DFT results

crystal, space group, method, theoretical band gap [eV]
EuAu2Ge2, I4/mmm, r2SCAN, 0.00